Q: What does mBEEF give for orthorhombic MoNb (Cmmm)?
A: The DOS within ~0.2 eV of EF is 0.585 states/eV per atom and the ⟨vF⟩ is 8.067 10⁵ m/s.

Q: What does DFT-PBEsol give for tetragonal Pt2YGe2 (P4/nmm)?
A: The DOS within ~0.2 eV of EF is 0.517 states/eV per atom.